Within PBEsol+DMFT, cubic FeGa (#221) (on the lattice of FeAl) is found to have a largest persistent d-electron local moment in the paramagnet of 0.678 μ_B, a max. d-shell μ$_{inst}$ of 1.808 μ_B and a quasi-particle mass in units of the bare band mass of 1.821.
orthorhombic WRu$_2$Cu (#47) was studied in PBEsol+DMFT, where its largest persistent d-electron local moment in the paramagnet equals 0.086 μ_B, its max. d-shell μ$_{inst}$ equals 1.515 μ_B and its quasi-particle mass in units of the bare band mass equals 1.141.
cubic PtCoZnGa (#216) was studied in PBEsol+DMFT (remark: not the ground state), where its largest persistent d-electron local moment in the paramagnet equals 0.551 μ_B, its max. d-shell μ$_{inst}$ equals 1.444 μ_B and its quasi-particle mass in units of the bare band mass equals 1.996.
monoclinic Hf$_2$NbVN$_2$ (#6) was studied in PBEsol+DMFT, where its largest persistent d-electron local moment in the paramagnet equals 0.207 μ_B, its max. d-shell μ$_{inst}$ equals 1.841 μ_B and its quasi-particle mass in units of the bare band mass equals 1.169.
Within PBEsol+DMFT, tetragonal LaTi$_2$In$_3$ (#123) (on the lattice of LaSc2In3) is found to have a largest persistent d-electron local moment in the paramagnet of 0.624 μ_B, a max. d-shell μ$_{inst}$ of 1.780 μ_B and a quasi-particle mass in units of the bare band mass of 1.427.
Within PBEsol+DMFT, orthorhombic Ti$_2$PtSi$_2$ (#71) is found to have a largest persistent d-electron local moment in the paramagnet of 0.151 μ_B, a max. d-shell μ$_{inst}$ of 1.646 μ_B and a quasi-particle mass in units of the bare band mass of 1.154.
Within PBEsol+DMFT, cubic NbMn$_4$Mg (#216) is found to have a largest persistent d-electron local moment in the paramagnet of 2.960 μ_B and a max. d-shell μ$_{inst}$ of 3.311 μ_B.
Within PBEsol+DMFT, TiCoSi (P4/nmm) is found to have a largest persistent d-electron local moment in the paramagnet of 0.165 μ_B, a max. d-shell μ$_{inst}$ of 1.625 μ_B and a quasi-particle mass in units of the bare band mass of 1.256.
D022 VNi$_3$ was studied in PBEsol+DMFT, where its largest persistent d-electron local moment in the paramagnet equals 0.242 μ_B, its max. d-shell μ$_{inst}$ equals 1.908 μ_B and its quasi-particle mass in units of the bare band mass equals 1.411.
Within PBEsol+DMFT, hexagonal NbNiB (#189) is found to have a largest persistent d-electron local moment in the paramagnet of 0.054 μ_B, a max. d-shell μ$_{inst}$ of 1.704 μ_B and a quasi-particle mass in units of the bare band mass of 1.182.
Within PBEsol+DMFT, tetragonal Ni$_2$PtMn (#123) (on the lattice of Ni2PtPd) is found to have a largest persistent d-electron local moment in the paramagnet of 3.778 μ_B and a max. d-shell μ$_{inst}$ of 3.901 μ_B.
TaTiCN (Pmm2) was studied in PBEsol+DMFT, where its largest persistent d-electron local moment in the paramagnet equals 0.168 μ_B, its max. d-shell μ$_{inst}$ equals 1.509 μ_B and its quasi-particle mass in units of the bare band mass equals 1.107.